Simulation summary

The (001) facet of NiTi (space group P2_1/m) (13.9 Å film) was studied in LDA (remark: doubtful: it includes the strain energy of another functional's geometry), where its surface energy equals 2.03 J/m². Within r²SCAN, the (10-11) facet of AlB2-type ScB2 (8.5 Å film) is found to have a surface energy of 2.45 J/m². The (110) surface of CoCr2Se4 (space group C2/m) (6.8 Å film) was studied in r2SCAN+rVV10 (remark: doubtful: it includes the strain energy of another functional's geometry), where its surface energy equals 0.94 J/m². The (111) facet of L12 Pd3Ag (6.8 Å film) was studied in GGA-PBEsol, where its surface energy equals 1.51 J/m². Within r²SCAN, the (110) facet of TiPt2Cu (space group P4/mmm) (4.6 Å film) is found to have a surface energy of 1.55 J/m². The (110) facet of Ti4TaAl5 (space group P4/mmm) (5.9 Å film) was studied in EAM (force field), where its surface energy equals 1.16 J/m². The (001) facet of orthorhombic CsAgCl2 (8.3 Å film) was studied in GGA-PBEsol, where its surface energy equals 0.15 J/m². The (001) facet of ZrMoGe (space group Pnma) (8.3 Å film) was studied in vdW-DF2 (remark: doubtful: it includes the strain energy of another functional's geometry), where its surface energy equals 1.71 J/m².